Calculated properties

formula  system  theory  remark  O 1s binding energy (referenced to the vacuum level of the adsorbate-free surface, calibrated to one measured line) [eV]  O 1s binding energy shift relative to the substrate peak [eV]  O 1s XPS shift due to initial-state effects, measured from the substrate's own peak [eV]  O 1s core-level shift from the substrate line (final-state part only) [eV]
HfO2 (amorphous, 6.7 surface OH per nm²)  surface O atom (bonded to H and 3 Hf; 1.6 Å below the adsorbate-free surface's top heavy atom) beside the adsorbed product of the step O-H* + Ta(NMe2)5 → O-Ta(NMe2)4* + HNMe2, coverage 0.84 per nm²  r2SCAN ΔSCF on r2SCAN+rVV10 geometries  its lab check passed, but had no case like this; one small patch, and a learned potential made the glass; the product may have lower forms  536.94  2.59  1.70  0.89
amorphous SiO2 bearing 4.1 fluorine atoms per square nanometer  surface O atom (bonded to 2 Si, and to Hf of the adsorbate; 2.0 Å below the adsorbate-free surface's top heavy atom; one of 2 alike) beside intact adsorbed HfF4, coverage 0.69 per nm²  r2SCAN ΔSCF on r2SCAN+rVV10 geometries  its lab check passed, but had no case like this; one small patch, and a learned potential made the glass; the surface is metastable, as it has a lower form  539.20  0.40  0.57  -0.17